Calculated properties

When a neutral N vacancy in ScInN2 (space group R-3m) (under +1.6% of biaxial strain in the (0001) plane ({111} on the underlying cubic axes), 28-atom cell, from the pure elements) is calculated with PET-OMat-S (machine-learned potential), the formation energy is 2.26 eV.
When YScTa$_{2}$O$_{8}$ (space group P2) is calculated with PBEsol, the E$_{f}$ is -3.31 eV atom⁻¹.
We ran PBE+D3(BJ) on a (10$\bar{1}$0) slab of Cu$_{2}$InAlO$_{4}$ (space group P$\bar{3}$m1) (10.6 Å film) and found that its ionization potential is 4.91 eV.
When a sheet of MoSeTe (space group P63mc) (4 layers) is calculated with vdW-DF-C09, the calculated bandgap energy is 0.00 eV.
We ran PBEsol on Cd2TeS (space group P-4m2) and found that its elastic-constant Debye temperature T$_{D}$ is 179.8 K.
We ran PBE on HfZr$_{2}$N$_{3}$ (space group P2/m) and found that its DOS within ~0.4 eV of E$_{F}$ is 0.321 states/eV per atom.
When indium replacing nickel (In$_\text{Ni}$) in ilmenite-type nickel titanium oxide (1 in 8) is calculated with PBEsol (remark: not the ground state), the substitution energy is -1.22 eV.
When chlorine replacing oxygen (Cl$_\text{O}$) in MgZnO$_{2}$ (space group R$\bar{3}$m) (1 in 14) is calculated with PBEsol, the a is 3.077 Å, the lattice parameter c is 14.96 Å, the avg. dopant–NN distance (6 neighbors) is 2.419 Å and the lattice volume change on a per-atom basis is 7.205 %.
When a 2D form of aluminum oxide chloride (AlOCl) (space group Pmmn) (2 layers) is calculated with optB86b-vdW, the ionization potential is 7.95 eV.
When the neutral phosphorus vacancy (V$_\text{P}$) in Al$_{2}$PSb (space group R3m) (28-atom cell) is calculated with r²SCAN, the calculated largest energy gap near the Fermi level is 0.326 eV and the calculated energy gap between occupied and unoccupied states is 0.000 eV.
When molybdenum replacing vanadium (Mo$_\text{V}$) in LuVS$_{4}$ (space group I4$_{1}$/amd) (1 in 6) is calculated with AM05 (remark: doubtful), the M$_{tot}$ per cell is 0.448 μ_B and the largest local magnetic moment (spin contribution) is 0.143 μ_B.
When a neutral Mo vacancy (site 1 of 2) in MoN (space group P63/mmc) (32-atom cell) is calculated with LDA, the DOS within ~0.4 eV of E$_{F}$ is 0.396 states/eV per atom.
We ran PBEsol on B substituting for Ge in Si4GeC3 (space group P-43m) (1 in 4) and found that its substitution energy is -1.88 eV.
We ran PBE on a (001)-oriented film of nickel monosilicide (NiSi) (about 11 Å thick, with Ge for the outermost Si) and found that its work function is 4.47 eV.
When Co$_{2}$ZrSi$_{2}$ (space group I4/mmm) is calculated with PBEsol, the a is 3.705 Å and the lattice parameter c is 9.582 Å.
We ran PBEsol on a 2D form of In$_{6}$Te$_{5}$S (remark: doubtful) and found that its ionization potential is 5.59 eV.
When chlorine replacing sulfur (Cl$_\text{S}$) in 1T-hafnium disulphide (space group P$\bar{3}$m1) (1 in 18) is calculated with SevenNet-0+D3(BJ) (machine-learned potential), the substitution energy is -0.65 eV.
We ran PBE+D3(BJ) on a (010) slab of AgBi$_{2}$S$_{3}$Br (space group P2$_{1}$/m) (10.0 Å film) and found that its ionization potential is 5.33 eV.
We ran PBE on MnFe2 (space group Fmmm) and found that its a is 2.796 Å, its b is 3.985 Å, its lattice parameter c is 12.06 Å, its mass density is 8.233 g/cc, its mean nearest-neighbour distance is 2.434 Å and its minimum interatomic distance is 2.434 Å.
When a neutral Nb-on-Al antisite in AlNbO4 (space group I-4m2) (30-atom cell, from the pure elements) is calculated with r²SCAN, the formation energy is 1.57 eV.
When nitrogen replacing oxygen (N$_\text{O}$) (3-fold site) in MgZnGe$_{2}$O$_{6}$ (space group R3) (1 in 24) is calculated with PW91 (remark: doubtful), the calculated largest energy gap near the Fermi level is 1.680 eV.
When InGaSe$_{2}$ (space group Cm) is calculated with PBE+D3(BJ), the volume per atom is 26.9 Å³ per atom.
When ZrFe$_{6}$Si$_{3}$Ge$_{3}$ (space group P3m1) is calculated with PBEsol (remark: not the ground state), the volume per atom is 12.6 Å³ per atom.
We ran LDA on alpha-platinum(IV) oxide (space group P$\bar{3}$m1) and found that its m$_{h}$* (harmonic average over directions) is 2.362 mₑ.